According to TASK on r²SCAN geometries, O_P-doped InAlP₂ (P-4m2) at 1.56% site fraction, 3.4×10²⁰ O/cm³ (ordered alloy, periodic array of neutral dopants, at the undoped r2SCAN lattice, no spin-orbit coupling) (remark: not checked against measurements) has a theoretical mean energy of the minority-spin impurity band in the gap (above the valence band edge) of 1.72 eV, a theoretical bottom of the minority-spin impurity band in the gap (above the valence band edge) of 1.52 eV, a theoretical top of the minority-spin impurity band in the gap (above the valence band edge) of 1.79 eV, a filling of the minority-spin impurity band in the gap of 0.0 %, a share on O of the minority-spin impurity band in the gap of 9 % and a share on O's neighbors of the minority-spin impurity band in the gap of 46 %.